Simulation summary

| compound | case | method | remark | result |
|---|---|---|---|---|
| W(110)-(2×1)-O (0.5 ML, threefold hollow sites) | reaction Hf(NMe2)4 → Hf(NMe2)3* + NMe2* (Hf(NMe2)4 = tetrakis(dimethylamido)hafnium) at a full inhibitor layer of aniline (bound by aniline → C6H6N* + ½ H2; 3.5 per nm²), less one molecule per cell,, 1.70 nm² periodic slab model | optB88-vdW//r²SCAN+rVV10 | not checked against measurements; from a constrained structure, not a true saddle | transition-state energy referenced to the reactants at infinite separation -0.02 eV; barrier height measured from the adsorbed state 1.29 eV |
| methylated amorphous SiO$_{2}$ as a model for SiOCH, with 2.8 Si–CH$_{3}$ nm⁻² and 1.4 OH nm⁻² | reaction O-H* + Ir(MeCp)(chd) → O-Ir(MeCp)(chd·H)* (Ir(MeCp)(chd) = (1,3-cyclohexadiene)(methylcyclopentadienyl)iridium) at a full inhibitor layer of (dimethylamino)trimethylsilane (bound by SiMe3(NMe2) + H* → SiC3H9* + C2H7N; 0.7 per nm²), 1.45 nm² periodic slab model | optB88-vdW//r²SCAN+rVV10 | not checked against measurements; one patch of a glass that a learned potential made; the slab may have a lower form | transition-state energy referenced to the reactants at infinite separation 0.92 eV; barrier height measured from the adsorbed state 1.81 eV; transition-state energy difference between the inhibited and uninhibited surfaces (inhibited − uninhibited, each at its best site) 0.64 eV; ΔE$_{r}$ for forming the adsorbed products from the non-interacting reactants -0.36 eV |
| amorphous HfO$_{2}$ surface with an OH density of 6.7 nm⁻² | reaction [CH3S]* + HfCl4 → Cl* + [CH3S]HfCl3 at a full inhibitor layer of methanethiol (bound by MeSH + OH* → CH3S* + H2O; 3.3 per nm²), 1.19 nm² periodic slab model | optB88-vdW//r²SCAN+rVV10 | not checked against measurements; from a constrained structure, not a true saddle; one patch of a glass that a learned potential made; the constraint may raise the top; the products lie above the transition state | transition-state energy referenced to the reactants at infinite separation -0.48 eV |
| amorphous Si$_{3}$N$_{4}$ with surface densities of 4.3 NH$_{2}$ and 4.3 NH per nm² | reaction [C6H5O]* + HfCl4 → Cl* + [C6H5O]HfCl3 at a full inhibitor layer of phenol (bound by phenol → C6H5O* + H*; 1.7 per nm²), less one molecule per cell,, 1.16 nm² periodic slab model | rev-vdW-DF2//r²SCAN+rVV10 | not checked against measurements; an unconfirmed saddle; its edge-sharing tetrahedra may be unusually reactive; one patch of a glass that a learned potential made; the slab has a lower form | transition-state energy referenced to the reactants at infinite separation 0.40 eV; barrier height measured from the adsorbed state 2.17 eV |
| amorphous MoO$_{3}$ with 4.1 × 10¹⁴ OH/cm² (model of Mo native oxide) | reaction [C2H3O2]* + MoO2Cl2 → Cl* + [C2H3O2]MoO2Cl* at a full inhibitor layer of acetic acid (bound by AcOH + OH* → C2H3O2* + H2O; 4.1 per nm²), less one molecule per cell,, 1.46 nm² periodic slab model | rev-vdW-DF2//r²SCAN+rVV10 | not checked against measurements; a structure isn't fully relaxed; from a constrained structure, not a true saddle; one patch of a glass that a learned potential made; the reference layer relaxed to a lower form | transition-state energy referenced to the reactants at infinite separation 0.02 eV; barrier height measured from the adsorbed state 0.52 eV |
| bare TaN(100), cubic phase, distorted | reaction Mo(cht)(CO)3 → Mo(cht)(CO)2* + CO* (Mo(cht)(CO)3 = tricarbonyl(cycloheptatriene)molybdenum), 1.54 nm² periodic slab model | optB88-vdW//r²SCAN+rVV10 | r2SCAN+rVV10 missed its lab check on barriers; a structure isn't fully relaxed; its electronic state is in doubt; the ideal slab's distortion is peculiar to this cell | transition-state energy referenced to the reactants at infinite separation -1.74 eV |
| clean Ru(0001) surface | reaction [C6H5N]H* + NiCp2 → [C6H5N]Ni(C5H5)* + CpH (NiCp2 = bis(cyclopentadienyl)nickel) at a full inhibitor layer of aniline (bound by aniline → C6H6N* + ½ H2; 1.9 per nm²), less one molecule per cell,, 1.57 nm² periodic slab model | r²SCAN+rVV10 | not checked against measurements; a higher saddle may lie on the way; a spectator ligand has slipped on or left its metal | transition-state energy referenced to the reactants at infinite separation -0.74 eV; barrier height measured from the adsorbed state 2.55 eV |
| clean (100) surface of TiN | reaction Ru(tmm)(CO)3 → Ru(tmm)(CO)2* + CO* (Ru(tmm)(CO)3 = tricarbonyl(trimethylenemethane)ruthenium) at a full inhibitor layer of iodoethane (bound by EtI → C2H5* + I*; 1.7 per nm²), 1.78 nm² periodic slab model | rev-vdW-DF2//r²SCAN+rVV10 | not checked against measurements; an unconfirmed saddle | transition-state energy referenced to the reactants at infinite separation 0.03 eV; transition-state energy difference between the inhibited and uninhibited surfaces (inhibited − uninhibited, each at its best site) 0.33 eV |
| bare Mo(110) | reaction Si(OH)(OtBu)3 → Si(OtBu)3* + OH* (Si(OH)(OtBu)3 = tris(tert-butoxy)(hydroxy)silane) at a full inhibitor layer of butanethiol (bound by BuSH → C4H9S* + ½ H2; 5.9 per nm²), 1.54 nm² cell | optB88-vdW//r²SCAN+rVV10 | not checked against measurements; a structure isn't fully relaxed; a surface atom is drawn up, over an unknown barrier; from a constrained structure, not a true saddle | transition-state energy referenced to the reactants at infinite separation 8.35 eV; barrier height measured from the adsorbed state 9.24 eV; transition-state energy difference between the inhibited and uninhibited surfaces (inhibited − uninhibited, each at its best site) 10.06 eV |
| amorphous Al2O3 with 7.2 OH per nm² | reaction O-H* + Si(nPr)Cl3 → O-Si(nPr)Cl2* + HCl (Si(nPr)Cl3 = trichloro(propyl)silane), 1.11 nm² cell | optB88-vdW//r²SCAN+rVV10 | r2SCAN+rVV10 missed its lab check on barriers; a lower path may exist; an adduct forms first, over the path's highest saddle; one patch of a glass that a learned potential made; other bonds change too; the slab has a lower form | transition-state energy (relative to the separated reactants, after an earlier step) -0.78 eV |
| clean Co(0001) surface | reaction HfCl4 → HfCl3* + Cl* at a full inhibitor layer of trimethoxy(propyl)silane (bound by Si(nPr)(OMe)3 → SiC6H15O3* + ½ H2; 1.4 per nm²), less one molecule per cell,, 1.47 nm² periodic slab model | rev-vdW-DF2//r²SCAN+rVV10 | not checked against measurements; from a constrained structure, not a true saddle | transition-state energy referenced to the reactants at infinite separation -1.97 eV; barrier height measured from the adsorbed state 0.14 eV; transition-state energy difference between the inhibited and uninhibited surfaces (inhibited − uninhibited, each at its best site) -0.23 eV |
| bare Cu(111) | reaction [C8H18O3P]* + Ru(tmm)(CO)3 → [C8H18O3P]Ru(tmm)(CO)2* + CO (Ru(tmm)(CO)3 = tricarbonyl(trimethylenemethane)ruthenium) at a full inhibitor layer of octylphosphonic acid (bound by OctPO3H2 → PC8H18O3* + ½ H2; 5.4 per nm²), 1.48 nm² cell | r²SCAN+rVV10 | not checked against measurements; an inhibitor lifts off the surface, over an unknown barrier; from a constrained structure, not a true saddle | transition-state energy referenced to the reactants at infinite separation 6.20 eV; barrier height measured from the adsorbed state 6.53 eV |
| clean (110) surface of NiAl | reaction Ru(EtCp)2 → C14H17Ru* + H* (by C-H scission; Ru(EtCp)2 = bis(ethylcyclopentadienyl)ruthenium) at a full inhibitor layer of aniline (bound by aniline → C6H6N* + ½ H2; 4.3 per nm²), 0.92 nm² periodic slab model | optB88-vdW//r²SCAN+rVV10 | not checked against measurements; from a constrained structure, not a true saddle | transition-state energy referenced to the reactants at infinite separation 3.02 eV; barrier height measured from the adsorbed state 4.04 eV; transition-state energy difference between the inhibited and uninhibited surfaces (inhibited − uninhibited, each at its best site) 3.07 eV |
| amorphous WO$_{3}$ with 4.1 × 10¹⁴ OH/cm² (model of W native oxide) | reaction O-H* + HfCl4 → O-HfCl3* + HCl at a full inhibitor layer of 3-hexyne (bound by hexyne + H* → C6H11*; 2.7 per nm²), less one molecule per cell,, 1.46 nm² periodic slab model | rev-vdW-DF2//r²SCAN+rVV10 | not checked against measurements; one patch of a glass that a learned potential made | transition-state energy referenced to the reactants at infinite separation -0.12 eV; barrier height measured from the adsorbed state 0.62 eV; transition-state energy difference between the inhibited and uninhibited surfaces (inhibited − uninhibited, each at its best site) 0.49 eV; ΔE, separated reactants → separated products 0.10 eV |
| hydroxylated wurtzite ZnO(0001), with 5.6 bridging OH per nm² | reaction O-[C3H9Si]* + MoO2Cl2 → O-MoOCl2(O[C3H9Si])* at a full inhibitor layer of (dimethylamino)trimethylsilane (bound by SiMe3(NMe2) + H* → SiC3H9* + C2H7N; 2.8 per nm²), 1.44 nm² cell | optB88-vdW//r²SCAN+rVV10 | not checked against measurements; other bonds change too; the polar slab has an unscreened field; the top may be a constrained point on the way into the layer | transition-state energy referenced to the reactants at infinite separation 0.81 eV |